- rhombohedral Sb [R-3m], (0001) surface, 11.1 Å film: GGA-PBEsol (remark: doubtful) mean density of states in a window of roughly ±0.2 eV centred on E_F 0.076 states/eV per atom
- NiCu₄ [C2/m], (100) face, 10.7 Å thick layer: LDA mean density of states in a window of roughly ±0.2 eV centred on E_F 0.482 states/eV per atom
- K2Au3 [Immm], (100) surface, 7.3 Å film: GGA-PBEsol (remark: doubtful) mean density of states in a window of roughly ±0.2 eV centred on E_F 0.358 states/eV per atom
- HfZrSi2 [P21/c], (100) surface, 12.2 Å film: r²SCAN+SOC mean density of states in a window of roughly ±0.2 eV centred on E_F 0.442 states/eV per atom
- PtNiSi₂ [Pmc2₁], (010) face, 5.8 Å thick layer: GGA-PBEsol mean density of states in a window of roughly ±0.2 eV centred on E_F 0.630 states/eV per atom
- NiAgCu2 [I-4m2], (100) surface, 7.4 Å film: r²SCAN+rVV10 mean density of states in a window of roughly ±0.2 eV centred on E_F 0.560 states/eV per atom
- ZrB₁₂ [Fm-3m], (001) face, 11.1 Å thick layer: GGA-PBEsol mean density of states in a window of roughly ±0.2 eV centred on E_F 0.165 states/eV per atom
- Pd4S [P-421c], (100) surface, 7.7 Å film: GGA-PBE mean density of states in a window of roughly ±0.2 eV centred on E_F 0.627 states/eV per atom
- Zr2CO [R-3m]: GGA-PBE mean density of states in a window of roughly ±0.2 eV centred on E_F 0.298 states/eV per atom, mean Fermi speed 6.549 10⁵ m/s
- SrCu₂O₃ [Pmmn], (100) face, 9.9 Å thick layer: r²SCAN mean density of states in a window of roughly ±0.2 eV centred on E_F 0.515 states/eV per atom
- ZrGa2-type TiAl₂, (100) face, 3.9 Å thick layer: GGA-PBE mean density of states in a window of roughly ±0.2 eV centred on E_F 0.772 states/eV per atom
- C54 TiGe₂ [Fddd], (001) face, 13.1 Å thick layer: GGA-PBEsol mean density of states in a window of roughly ±0.2 eV centred on E_F 0.703 states/eV per atom
- YPtCd [I4mm]: GGA-PBEsol mean density of states in a window of roughly ±0.2 eV centred on E_F 0.380 states/eV per atom, mean Fermi speed 5.691 10⁵ m/s, G_Hill 33.85 GPa, isotropic Young's modulus in the Voigt–Reuss–Hill (VRH) scheme 91.47 GPa, elastic stiffness constant C11 131.1 GPa, elastic stiffness constant C12 93.33 GPa
- ZnGeAs₂ [R3m], (11-20) face, 6.0 Å thick layer: r²SCAN mean density of states in a window of roughly ±0.2 eV centred on E_F 0.361 states/eV per atom
- PbBi [Fm-3m], (001) surface, 16.0 Å film: RPBE mean density of states in a window of roughly ±0.2 eV centred on E_F 0.733 states/eV per atom
- RhCoAs [Pnma], (010) surface, 3.8 Å film: GGA-PBE mean density of states in a window of roughly ±0.2 eV centred on E_F 1.254 states/eV per atom, degree of spin polarisation around E_F -55.44 %, largest local magnetic moment (spin contribution) 1.453 μ_B
- MnFePdNi [P4mm]: optB88-vdW mean density of states in a window of roughly ±0.2 eV centred on E_F 0.716 states/eV per atom, mean Fermi speed 3.510 10⁵ m/s, degree of spin polarisation around E_F -53.55 %, largest local magnetic moment (spin contribution) 3.555 μ_B
- IrCu [P4/mmm], (110) surface, 7.5 Å film: GGA-PBE mean density of states in a window of roughly ±0.2 eV centred on E_F 1.651 states/eV per atom
- NiAl₅ [Cmmm]: GGA-PBE mean density of states in a window of roughly ±0.2 eV centred on E_F 0.447 states/eV per atom
- rock-salt HfC [Fm-3m], (001) face, 6.9 Å thick layer: GGA-PBEsol mean density of states in a window of roughly ±0.2 eV centred on E_F 0.167 states/eV per atom
- HfTa2C3 [I4/mmm], (001) surface, 13.5 Å film: GGA-PBEsol mean density of states in a window of roughly ±0.2 eV centred on E_F 0.327 states/eV per atom
- TaWN₂ [P3m1], (11-20) face, 9.0 Å thick layer: GGA-PBEsol mean density of states in a window of roughly ±0.2 eV centred on E_F 0.415 states/eV per atom
- Ti₃CN₂ [Cmmm], (010) face, 19.1 Å thick layer: rev-vdW-DF2 mean density of states in a window of roughly ±0.2 eV centred on E_F 0.355 states/eV per atom
- HfTiGeSi3 [C2], (100) surface, 4.3 Å film: r²SCAN mean density of states in a window of roughly ±0.2 eV centred on E_F 0.529 states/eV per atom